Cd5Se4Te (#119) was studied in bond-order (force field), where its bulk modulus equals 50 GPa. Mo3CrN4 (P-3m1) was studied in SevenNet-l3i5 (machine-learned potential), where its bulk modulus equals 347 GPa. A (010) film of CoCuSi2 (about 11 Å thick (on the ordered crystal's own axes), with Ag for the outermost Cu) was studied in DFT-PBEsol, where its density of states within about 0.2 eV of the Fermi level equals 0.452 states/eV per atom. Within DFT (LDA), a (010)-oriented TiTaSi4 surface (#11) (film thickness 3.6 Å) (remark: doubtful: it includes the strain energy of another functional's geometry) is found to have a surface energy of 2.0 J/m². ScInN2 (#123) was studied in DFT-PBE, where its bulk modulus equals 176 GPa. The point defect Cs_i^{0} in Cs4Au6S5 (#157) (30-atom host supercell) was studied in DFT-PBEsol, where its largest shift of a host atom equals 1.449 Å. The point defect Cd_Mg (site 3 of 3) in Mg5Al3 (#5) (5% Cd substitution) was studied in LAK, where its density of states within about 0.4 eV of the Fermi level equals 0.380 states/eV per atom. a (11-20)-oriented HgZnSeTe surface (#156) (film thickness 4.3 Å) was studied in DFT-HSE06, where its theoretical smallest direct gap equals 2.882 eV. The point defect Zn_Al in wurtzite AlN (12.5% Zn substitution) was studied in DFT-PBEsol, where its net spin moment of the cell equals 0.977 μB and its largest spin moment on one atom equals 0.109 μB. MgCdZn4O6 (#143) was studied in DFT-PBE, where its theoretical band gap equals 1.0 eV. The (11-20) surface of AlB2P3 (P3m1) (6.8 Å film) was studied in DFT-PBE, where its theoretical band gap equals 0.7 eV. Within DFT-r2SCAN, InAl3C3 (#187) is found to have a density of states within about 0.4 eV of the Fermi level of 0.212 states/eV per atom.